Calculated properties

1. Cd3Mg3S2Se4 [P3m1]: M11 calculated direct band gap 6.776 eV
2. MgNb2S4 [Imm2, No. 44], at 4 GPa: PBEsol+SOC (remark: doubtful: the gap is so narrow that the bands may be crossed or inverted) calculated direct band gap 0.458 eV
3. Cs2ThCl6 [Fm-3m, No. 225]: DD-RSH-CAM calculated direct band gap 8.651 eV
4. Zn6S2Te3Se [P1, No. 1], at 2 GPa: DFT-HSE06 calculated direct band gap 2.297 eV
5. HfSSe [Pm, No. 6]: DFT (LDA) calculated direct band gap 0.428 eV
6. Al3TeSe2 [C2/m, No. 12]: HSE06+D3 calculated direct band gap 2.608 eV
7. C31H19N3 [Cc, No. 9]: HSE06+D3(BJ) calculated direct band gap 3.150 eV
8. Pb4GeS4Se [R3m], on the lattice of Sn4GeS4Se: DFT-HSE06 calculated direct band gap 0.627 eV